Calculations on an O atom (in C3CoNO4; bonded to C; one of 3 alike) of reacted Co(CO)3(NO) (inserted into a surface Si-Si bond) on Si(100)-(2×1):H with H–Si–Si–H dimers (areal coverage of 0.85 per square nanometer) with r²SCAN on r²SCAN+rVV10 geometries (remark: other products may be lower; less sure, as electrons probably drifted into a level that the hole pulls down) yield a Bader atomic charge q(O) in the core-hole final state, hole charge counted of -0.68 e and a change in adsorbate Bader electron population from the ground state to the core-hole state (overestimates electron transfer) of 0.34. With r²SCAN, we obtain for a pair made of Cl incorporated on the O sublattice and C incorporated on the Al sublattice in α-aluminum oxide (R-3c) (charge +2, atom: O with 1 C at 1.30 Å and 2 Al at 1.97 to 2.06 Å, 1.3 Å from the defect) a ground-state q_Bader(O) of -1.36 e and a defect-induced change in the Bader charge on oxygen of 0.31 e. Calculations on an O atom (in CO; bonded to C) of reacted CoCp(CO)2 (split into C6H5CoO (on Ru) and CO (on Ru)) on bare Ru(0001) (coverage 0.99 per nm²) with r²SCAN on r²SCAN+rVV10 geometries (remark: other products may be lower) yield a ground-state partial charge on O from Bader analysis of -1.16 e, a Bader atomic charge q(O) in the core-hole final state, hole charge counted of -0.73 e and a change in adsorbate Bader electron population from the ground state to the core-hole state (overestimates electron transfer) of 0.99. With r²SCAN on r²SCAN+rVV10 geometries, we obtain for a surface O atom (bonded to Ir, and to C of the adsorbate; 0.7 Å above the adsorbate-free surface's top heavy atom) beside intact adsorbed acetylacetone (enol) on O-covered Ir(111) (0.25 ML, fcc sites, 2×2) (areal coverage of 0.98 per square nanometer) (remark: a bond of the surface opens) a ground-state partial charge on O from Bader analysis of -1.06 e and a Bader atomic charge q(O) in the core-hole final state, hole charge counted of -0.69 e.